Calculated properties

formula	symmetry	system	theory	remark	result
Mo4S7Se	P3m1	-1% biaxial strain in the (0001) plane	LDA	-	electron band mass 0.57 m_e
GeSi₅TiW₂	I4mm	(001) in-plane biaxial strain of +3%, no out-of-plane cell relaxation	PBE	-	density of states within about 0.2 eV of the Fermi energy 0.257 states/eV per atom
gallium aluminum phosphide (Ga₅AlP₆)	Cm	-	PET-OMAD-S+D3(BJ) (machine-learned potential)	-	cell volume per atom 19.6 Å3/atom
ordered Al₀.₅Ga₀.₅P₀.₇₅As₀.₂₅	Pm	-0.8% [100] uniaxial strain	PBEsol	-	cell volume per atom 20.8 Å3/atom
ordered Sn₀.₂₅Si₀.₂₅Ge₀.₅	Pm	-	PBE	-	cell volume per atom 25.6 Å3/atom
S₂Sb₂Te	I4/mmm	at 2 GPa	PBE	doubtful	density of states within about 0.2 eV of the Fermi energy 0.117 states/eV per atom
Mn₂PbSeTe₂	Imm2	-	PBEsol	-	cell volume per atom 32.5 Å3/atom
tantalum zirconium sulfide (TaZrS₄)	P2/m	-	SevenNet-0 (machine-learned potential)	doubtful: it includes the strain energy of another functional's geometry	E_form -1.23 eV atom⁻¹